We ran G0W0@ωB97X-D3(BJ)//ωB97X-D3(BJ) on gaseous GaO (name: gallium monoxide) (remark: not checked against measurements) and found that its binding energy of occupied level 1 (counted from the highest, with levels of like energy grouped) is 10.4 eV, its binding energy of occupied level 2 (counted from the highest, with levels of like energy grouped) is 10.6 eV, its binding energy of occupied level 3 (counted from the highest, with levels of like energy grouped) is 10.9 eV, its binding energy of occupied level 4 (counted from the highest, with levels of like energy grouped) is 12.3 eV, its binding energy of occupied level 5 (counted from the highest, with levels of like energy grouped) is 14.1 eV and its binding energy of occupied level 6 (counted from the highest, with levels of like energy grouped) is 25.6 eV.
When gaseous Si(OEt) (name: ethoxosilicon) is calculated with G0W0@ωB97X-D3(BJ)//ωB97X-D3(BJ) (remark: not checked against measurements), the binding energy of occupied level 1 (counted from the highest, with levels of like energy grouped) is 6.8 eV, the binding energy of occupied level 2 (counted from the highest, with levels of like energy grouped) is 10.7 eV, the binding energy of occupied level 3 (counted from the highest, with levels of like energy grouped) is 11.4 eV, the binding energy of occupied level 4 (counted from the highest, with levels of like energy grouped) is 11.7 eV, the binding energy of occupied level 5 (counted from the highest, with levels of like energy grouped) is 12.4 eV and the binding energy of occupied level 6 (counted from the highest, with levels of like energy grouped) is 12.7 eV.
When gaseous GeCl2(OMe) (name: dichloro(methoxo)germanium) is calculated with G0W0@ωB97X-D3(BJ)//ωB97X-D3(BJ) (remark: not checked against measurements), the binding energy of occupied level 1 (counted from the highest, with levels of like energy grouped) is 9.4 eV, the binding energy of occupied level 2 (counted from the highest, with levels of like energy grouped) is 11.3 eV, the binding energy of occupied level 3 (counted from the highest, with levels of like energy grouped) is 11.6 eV, the binding energy of occupied level 4 (counted from the highest, with levels of like energy grouped) is 11.9 eV, the binding energy of occupied level 5 (counted from the highest, with levels of like energy grouped) is 11.9 eV and the binding energy of occupied level 6 (counted from the highest, with levels of like energy grouped) is 12.1 eV.
We ran G0W0@ωB97X-D3(BJ)//ωB97X-D3(BJ) on gaseous CF3CH=CHF (name: (E)-1,3,3,3-tetrafluoropropene) and found that its binding energy of occupied level 1 (counted from the highest, with levels of like energy grouped) is 11.3 eV, its binding energy of occupied level 2 (counted from the highest, with levels of like energy grouped) is 14.5 eV, its binding energy of occupied level 3 (counted from the highest, with levels of like energy grouped) is 14.8 eV, its binding energy of occupied level 4 (counted from the highest, with levels of like energy grouped) is 15.4 eV, its binding energy of occupied level 5 (counted from the highest, with levels of like energy grouped) is 15.9 eV and its binding energy of occupied level 6 (counted from the highest, with levels of like energy grouped) is 17.0 eV.
When gaseous InH3(OMe2) (name: (dimethyl ether)trihydridoindium) is calculated with G0W0@ωB97X-D3(BJ)//ωB97X-D3(BJ), the binding energy of occupied level 1 (counted from the highest, with levels of like energy grouped) is 9.9 eV.
When gaseous Cu(acac)(OH2) (name: (acetylacetonato)(aqua)copper) is calculated with G0W0@ωB97X-D3(BJ)//ωB97X-D3(BJ) (remark: not checked against measurements), the binding energy of occupied level 1 (counted from the highest, with levels of like energy grouped) is 7.4 eV, the binding energy of occupied level 2 (counted from the highest, with levels of like energy grouped) is 8.1 eV, the binding energy of occupied level 3 (counted from the highest, with levels of like energy grouped) is 8.8 eV, the binding energy of occupied level 4 (counted from the highest, with levels of like energy grouped) is 9.1 eV, the binding energy of occupied level 5 (counted from the highest, with levels of like energy grouped) is 10.1 eV and the binding energy of occupied level 6 (counted from the highest, with levels of like energy grouped) is 10.6 eV.
We ran G0W0@ωB97X-D3(BJ)//ωB97X-D3(BJ) on gaseous Te(NEt2)(OH) (name: (diethylamido)(hydroxo)tellurium) and found that its binding energy of occupied level 1 (counted from the highest, with levels of like energy grouped) is 8.0 eV.
When gaseous BH2Br (name: bromoborane) is calculated with G0W0@ωB97X-D3(BJ)//ωB97X-D3(BJ), the binding energy of occupied level 1 (counted from the highest, with levels of like energy grouped) is 10.9 eV, the binding energy of occupied level 2 (counted from the highest, with levels of like energy grouped) is 11.8 eV, the binding energy of occupied level 3 (counted from the highest, with levels of like energy grouped) is 13.4 eV, the binding energy of occupied level 4 (counted from the highest, with levels of like energy grouped) is 14.3 eV and the binding energy of occupied level 5 (counted from the highest, with levels of like energy grouped) is 17.8 eV.